[CCSD(T)//ωB97X-D3(BJ)] gas-phase EI fragmentation pathway TiHF2 + e⁻ → TiF2 + H⁺ + 2e⁻ (remark: not checked against measurements): thermochemical threshold at 0 K = 16.46 eV
[r2SCAN] amorphous In-Ga-Zn-O (In:Ga:Zn = 1:1:2), O atom (bonded to 1 In and 3 Zn; 3.89 Å from the defect) at interstitial H (charge +1; as a hydroxyl; nearest metals Zn at 2.3 Å, In at 2.6 Å, In at 2.8 Å, Ga at 2.8 Å and Zn at 3.3 Å) (remark: such values missed their lab check; a learned potential made the glass): ¹⁷O quadrupole coupling constant (C_Q) = 4.11 MHz, asymmetry parameter of the nuclear quadrupole interaction = 0.80
[r²SCAN-D4/SMD//B3LYP-D4] HF2⁻-mediated Ge–Si bond scission in the SiGe model cluster GeH3-SiH3 in water, 3 further explicit waters, etchant at 1 mol/L, direct path with no adduct (remark: this method missed its lab check; the change with temperature is unreliable; ωB97M-V's barriers for Ge and SiGe are far above those from measured etch rates): log10 of the Eyring rate constant per bond (s⁻¹) at 80 °C and 1 M etchant = -11.9
[r2SCAN] amorphous InGaZnO4 of low density (5.53 g/cm³), In atom (bonded to 5 O at 2.06 to 2.22 Å), defect-free, quenched sample 4 (remark: such values missed their lab check, which had only other elements; a learned potential made the glass): ¹¹⁵In NMR quadrupolar coupling parameter C_Q = -242 MHz, asymmetry parameter of the nuclear quadrupole interaction = 0.47
[r²SCAN+rVV10] HfCp(NMe2)3 adsorbed on bare Ge(100), with buckled dimers (p(2×2)), coverage 0.78 per nm², intact (remark: partly dissociated, with a bond stretched by over 18%): adsorbate net charge from Bader analysis = 0.06 e, ΔE_vac on adsorption = -1.47 eV
[scalar-relativistic r²SCAN] an isolated pair of neutral Be and Sr atoms, lowest electronic state found, positive if the Sr end is positive: dipole moment at R = 2.4 Å = 2.70 D, dipole moment at R = 2.6 Å = 3.27 D, dipole moment at R = 2.8 Å = 1.61 D, dipole moment at R = 3 Å = 1.62 D
[r²SCAN-D4//ωB97X-D3(BJ)] reaction NiPr(g) → CH3CHN(g) + CH3(g), parent molecule: isopropylnitrene (remark: not checked against measurements): ΔE_diss(0 K) = 0.74 eV
[PBEsol ΔSCF on r²SCAN+rVV10 geometries] 1 ML H(fcc)/Ru(0001), Si atom (in C6H19N2Si, which has no bond to the surface; bonded to 2 N and 2 C) of reacted SiMe2(NMe2)2 (turned into C6H19N2Si (with H from the slab, with no bond to the surface)), coverage 0.99 per nm² (remark: its lab check passed, but had no case like this; other products may be lower; the hole is probably overscreened in this small cell; a charge-transfer final state, so the main line may lie higher): BE(Si 2p3/2) relative to the Fermi edge with single-line experimental calibration = 102.82 eV
[HSE06] interstitial H near the Si4O5N2/Si(001) interface, 2.5 Å into the Si from interface 2, bonded to 2 Si at charge +1, bonded to 1 Si at charge -1 (remark: one site in one model; a metastable level; its depth differs with its charge; this method missed its lab check; includes rebonding): vertical transition level relative to the Si valence band maximum, q = -1 → 0 = 0.37 eV, reorganization energy in the final charge state, q = -1 → 0 = 0.27 eV, ΔQ = (Σ m_i ΔR_i²)^½ between charge states 0 and -1 = 6.1 amu^½ Å
[RPBE] an O vacancy near the interface of amorphous HfO2 on amorphous Al2O3, 5.0 Å into the amorphous Al2O3 from interface 1, total charge 0, reaction: the O vacancy + H2 → 2 H on its cations (remark: one path at one site in one model; may include a change elsewhere in the stack; not checked against measurements): forward activation energy = 0.79 eV, E_TS − E_FS = 3.78 eV, energy change of the reaction (products minus reactants) = -3.00 eV
[r²SCAN ΔSCF on r²SCAN+rVV10 geometries] hydroxylated m-HfO2(-111) with terminal and bridging OH coverages of 2.3 and 2.3 nm⁻², N atom (bonded to 3 C, and to Hf of the surface) of intact adsorbed NEt3, coverage 0.76 per nm² (remark: its lab check passed, but had no case like this): BE(N 1s) relative to E_vac of the surface prior to adsorption (single-line experimental calibration) = 404.57 eV
[r2SCAN] tetragonal titanium aluminide [P4/mmm, no. 123], sulfur trapped by the titanium vacancy, S next to 4 Ti and 8 Al (remark: run without spin, though r2SCAN would give the crystal moments; rough, from a coarse k-mesh): Ω_rel = -1.9 Å^3